Computed values

| compound | case | theory | min. d(C–Cu), adsorbate C to surface Cu [Å] |
|---|---|---|---|
| CH3 adsorbed on bare Cu(111) | coverage 1.14 per nm², intact | rev-vdW-DF2 | 2.23 |